First-principles data

Q: What does HSE06 give for hexagonal AlAgZn (P-6m2, hexagonal)?
A: The computed E_gap is 0.0 eV.

Q: What does LDA give for rhombohedral Mg₂Co₃As (R-3m, rhombohedral)?
A: The net spin moment is 0.3 μB per atom.